wurtzite GaN, fluorine–calcium complex (F_i–Ca_Ga), charge -1, spin 1/2, about C1 symmetry, nucleus: Ga with 4 N at 1.95 to 2.04 Å and 1 F at 2.00 Å, 2.04 Å from the atom with the most spin
functional: hybrid DFT (HSE06)
remark: the isotropic part lacks core polarization
principal ⁶⁹Ga hyperfine value (smallest in size): -52.3 MHz
principal ⁶⁹Ga hyperfine value (middle in size): -53.2 MHz
principal ⁶⁹Ga hyperfine value (largest in size): -57.1 MHz